## ordered Hf0.5Zr0.5O2 (Pc), Sb on the Hf site, polar orthorhombic phase, Hf and Zr in alternate (001) planes, charge 0, spin 1/2, about C1 symmetry, nucleus: Sb with 6 O at 2.02 to 2.33 Å, part of the defect and with the most spin
r2SCAN on HSE06 geometries results
remark: this charge is never the stable one
e²qQ/h for ¹²¹Sb: -83.5 MHz
spin density integrated over the atom's Voronoi cell: 0.327 electrons